Simulation summary

Q: What does DFT (r2SCAN) give for KHC4O4Cl2 in P1?
A: The 3p orbital population per K atom (occupied states) is 6.0, the VBM-referenced center of mass of the occupied K 3p partial DOS is -11.54 eV, the 1s orbital population per H atom (occupied states) is 0.4, the VBM-referenced center of mass of the occupied H 1s partial DOS is -8.74 eV, the 2p orbital population per C atom (occupied states) is 2.1 and the VBM-referenced center of mass of the occupied C 2p partial DOS is -5.64 eV.

Task: estimate the r2SCAN+rVV10 result for TlEu2Se3 in Immm.
Answer: 4p orbital population per Se atom (occupied states) 4.6 and band center ε_4p − E_F of occupied Se states -2.43 eV

Task: estimate the r2SCAN+rVV10 result for Hg5Sb2Br5 in P-1.
Answer: 4p orbital population per Br atom (occupied states) 5.5 and band center ε_4p − E_F of occupied Br states -2.96 eV

Task: estimate the r2SCAN+U result for triclinic TiSc2FeO6 in P1, #1.
Answer: 3d orbital population per Fe atom (occupied states) 6.1, VBM-referenced center of mass of the occupied Fe 3d partial DOS -3.49 eV, 3d orbital population per Sc atom (occupied states) 1.2, VBM-referenced center of mass of the occupied Sc 3d partial DOS -4.36 eV, 3d orbital population per Ti atom (occupied states) 1.9 and VBM-referenced center of mass of the occupied Ti 3d partial DOS -4.67 eV